Q: What does r²SCAN give for the •Si≡Si3 defect near the HfO₂/Si(001) interface (0.7 Å into the Si from interface 2, the lower (001) face of Si against HfO2, total charge -1, reaction: Si-H + H in a bond of the channel → bare Si + H2) (remark: one path at one site in one model; only one step of a longer route, starting from an intermediate; the same calculation in HSE06 missed its lab check)?
A: The ETS − EIS is 0.93 eV.

Task: estimate the HISS result for a regular silicon–oxygen bond near the interface of monoclinic HfO₂(001) on amorphous SiO₂ (0.6 Å into the amorphous SiO2 from interface 1, total charge 0, reaction: Si-O + NH3 → Si-NH2 + H-O) (remark: one path at one site in one model; the bonds that change differ from those named; not checked against measurements).
Answer: ETS − EIS 1.82 eV, backward barrier 1.42 eV and energy of the final state relative to the initial state 0.40 eV

Task: estimate the r2SCAN+rVV10 result for a Ge dangling bond (backed by three Ge) near the interface of HfO2 on Ge(001) (0.6 Å into the Ge from interface 1, the upper (001) face of Ge against HfO2, total charge 0, reaction: Ge• + H2O → Ge-OH + H) (remark: one path at one site in one model; the released atom ends up bonded, not free; not checked against measurements).
Answer: ETS − EIS 0.76 eV, backward barrier 0.11 eV and energy of the final state relative to the initial state 0.66 eV

Task: estimate the HISS result for a Ge dangling bond (backed by two Ge and one O) near the interface of SiO2 on Ge(001) (0.6 Å into the Ge from interface 1, total charge 0, reaction: Ge• + HCl → Ge-Cl + H) (remark: one path at one site in one model; a route with other bond changes is lower; the released atom ends up bonded, not free; an end point may not be fully relaxed; may include a change elsewhere in the stack; more than one step, with one saddle converged; the path dips below its start; not checked against measurements).
Answer: ETS − EIS 1.56 eV

Q: What does HISS give for an O vacancy near the interface of orthorhombic Hf₀.₅Zr₀.₅O₂(100) on amorphous Al₂O₃ (0.8 Å into the orthorhombic Hf0.5Zr0.5O2 from interface 1, total charge 0, reaction: the O vacancy + H2 → 2 H on its cations) (remark: one path at one site in one model; the bonds that change differ from those named; the start was held apart, and is no minimum; a carrier stays in the bands, so the reacting atoms have another charge; not checked against measurements)?
A: The ETS − EIS is 0.52 eV and the energy of the final state relative to the initial state is -0.18 eV.

Task: estimate the r²SCAN result for regular Al–O bond, near-interface, SiO₂ on Al₀.₂₅Ga₀.₇₅N polar faces (0.1 Å into the amorphous SiO2 from interface 1, the metal face, (0001), of Al0.25Ga0.75N against SiO2, total charge 0, reaction: Al-O + H2 → Al-H + H-O) (remark: one path at one site in one model; the reactants have a lower arrangement; not checked against measurements).
Answer: ETS − EIS 0.59 eV and energy of the final state relative to the initial state 0.54 eV

Q: What does LC-ωPBE give for a Ge dangling bond (backed by two Ge and one Si) near the interface of SiO2 on relaxed Si0.25Ge0.75(001) (0.5 Å into the Si0.25Ge0.75 from interface 2, total charge 0, reaction: Ge• + HF → Ge-F + H) (remark: one path at one site in one model; a route with other bond changes is lower; not checked against measurements)?
A: The ETS − EIS is 2.14 eV and the backward barrier is 0.84 eV.

Q: What does r2SCAN+rVV10 give for the •Si≡O3 defect near the SiO₂/Si(001) interface (3.1 Å into the amorphous SiO2 from interface 1, total charge 0, reaction: Si-Cl + H2O → Si-OH + HCl) (remark: one path at one site in one model; the top is that of the reactants' approach, before the bond breaks; the reactants have a lower arrangement; not checked against measurements)?
A: The ETS − EIS is 0.30 eV.

Task: estimate the HSE06+D3(BJ) result for an O vacancy near the interface of amorphous HfO₂ on one-layer MoS₂ (6.1 Å into the amorphous HfO2 from interface 1, total charge +2, reaction: H in the O vacancy + H on a nearby anion → the vacancy + H2) (remark: one path at one site in one model; the reactants have a lower arrangement; not checked against measurements).
Answer: ETS − EIS 0.40 eV

Q: What does RPBE give for a threefold-coordinated Ga with a dangling bond, bonded to two Sb and one O, near the interface of Al₂O₃ on the Ga-terminated GaSb(001) surface (0.2 Å into the GaSb from interface 1, the upper cation-terminated (001) face of GaSb against Al2O3, total charge 0, reaction: Ga• + HF → Ga-F + H) (remark: one path at one site in one model; the released atom ends up bonded, not free; an end point may not be fully relaxed; the climb out of an intermediate well exceeds this barrier; a higher saddle may be missing; more than one step, with one saddle converged; the path dips below its start; the reactants have a lower arrangement; not checked against measurements)?
A: The ETS − EIS is 0.83 eV.

Task: estimate the HSE result for an In dangling bond (backed by two P and one O) near the interface of HfO2 on In-terminated InP(001) (0.9 Å into the InP from interface 2, the lower cation-terminated (001) face of InP against HfO2, total charge 0, reaction: In-H → bare In + H in a nearby bond) (remark: one path at one site in one model; the bonds that change differ from those named; not checked against measurements).
Answer: ETS − EIS 1.85 eV

Q: What does r2SCAN+rVV10 give for a Ga dangling bond (backed by three N) near the interface of SiO2 on GaN(1-100) (0.7 Å into the GaN from interface 2, total charge 0, reaction: Ga• + HF → Ga-F + H) (remark: one path at one site in one model; an end point may not be fully relaxed; more than one step, with one saddle converged; not checked against measurements)?
A: The ETS − EIS is 1.36 eV and the backward barrier is 0.61 eV.

Task: estimate the r2SCAN+rVV10 result for an As3≡Ga• dangling bond near the Al₂O₃/In₀.₅Ga₀.₅As(110) interface (1.2 Å into the In0.5Ga0.5As from interface 1, the upper (110) face of In0.5Ga0.5As against Al2O3, total charge 0, reaction: Ga-H + H′2 → Ga-H′ + HH′) (remark: one path at one site in one model; not checked against measurements).
Answer: ETS − EIS 0.72 eV, backward barrier 1.20 eV and energy of the final state relative to the initial state -0.48 eV

Q: What does HISS give for the interface of SiO₂ on Si₀.₅Ge₀.₅(001) (strained to match Si) with a nearby Si dangling bond whose three back bonds go to Ge, O and Si (0.7 Å into the Si0.5Ge0.5 from interface 2, total charge -1, reaction: Si-H + H in a bond of the channel → bare Si + H2) (remark: one path at one site in one model; the bonds that change differ from those named; the same calculation in HSE06 missed its lab check)?
A: The ETS − EIS is 1.38 eV.

Task: estimate the RPBE result for a C DB backed by three Si atoms near the interface of SiO₂ with the polar faces of 4H-SiC, interface model 2 (0.8 Å into the 4H-SiC from interface 2, the C face, (000-1), of 4H-SiC against SiO2, total charge 0, reaction: C• + H2 → C-H + H) (remark: one path at one site in one model; no saddle lies above both ends; the same calculation in HSE06 missed its lab check).
Answer: ETS − EIS 0.00 eV and backward barrier 0.16 eV

Task: estimate the r²SCAN result for missing N atom near the interface of an Al₂O₃ film on Al₀.₂₅Ga₀.₇₅N(0001) (4.0 Å into the Al0.25Ga0.75N from interface 1, the Ga face, (0001), of Al0.25Ga0.75N against Al2O3, total charge +1, reaction: the N vacancy + H2 → 2 H on its cations) (remark: one path at one site in one model; the H2 is bound to the site; the start was held apart, and is no minimum; a doubtful saddle; no saddle lies above both ends; not checked against measurements).
Answer: ETS − EIS 0.00 eV

Q: What does HSE give for a regular Si–O bond near the interface in a HfO₂/SiO₂/Si(110) stack (1.0 Å into the amorphous SiO2 from interface 1, the upper (110) face of Si against SiO2, total charge 0, reaction: among the atoms of Si-O + H2O, a step that breaks O-H and forms O-H, O-Hf and Si-O) (remark: one path at one site in one model; a more direct path may be much lower; an end point may not be fully relaxed; may include a change elsewhere in the stack; not checked against measurements)?
A: The ETS − EIS is 0.69 eV and the backward barrier is 0.36 eV.

Task: estimate the r2SCAN+rVV10 result for an As3≡Ga• dangling bond near the HfO₂/GaAs(110) interface (1.0 Å into the GaAs from interface 2, the lower (110) face of GaAs against HfO2, total charge 0, reaction: Ga• + HCl → Ga-Cl + H) (remark: one path at one site in one model; the released atom ends up bonded, not free; not checked against measurements).
Answer: ETS − EIS 0.17 eV, backward barrier 1.24 eV and energy of the final state relative to the initial state -1.06 eV

Q: What does HISS give for host Zr-O bond close to the interface of an amorphous ZrO₂ film on amorphous Al₂O₃ (1.3 Å into the amorphous ZrO2 from interface 1, total charge 0, reaction: Zr-O + H2 → Zr-H + H-O) (remark: one path at one site in one model; an end point may not be fully relaxed; more than one step, with one saddle converged; not checked against measurements)?
A: The ETS − EIS is 0.48 eV.